cinnabar-type mercury selenide in P3₂21 by HSE06 => calculated least direct gap 1.49 eV; vs experiment: HgSe (F-43m): band gap 0.0 eV (zero-gap material)
tetragonal LaTlO₂Cl₂ in P4mm by HSE06 => calculated least direct gap 1.60 eV
orthorhombic Ta₄O₇Cl₅ in Pmmm by HSE06 => calculated least direct gap 1.80 eV
MnAl2Te4 in Amm2 by r2SCAN => calculated least direct gap 0.89 eV